First-principles data

Within B3LYP-D4/C-PCM, the first transition state in the aqueous cleavage of the Hf-N bond of Hf(OH)3-NHHf(OH)3 (a cluster model of the oxidised surface of a nitride of Hf) by HF2⁻ (3 further explicit waters, etchant at 1 mol/L, a path on which the metal first binds the new group; at this point: Hf-F forms) is found to have a r(Hf–N_leaving) of 2.248 Å, a magnitude of the imaginary vibrational frequency of 112 cm-1, an interatomic distance r(Hf-F) for the developing bond of 3.026 Å and an attack angle relative to the bond to the leaving group of 84 deg.